Simulation summary

half-Heusler ErNiSb in F-43m was studied in r²SCAN, where its magnetic moment per atom equals 1.00 μ_B/atom.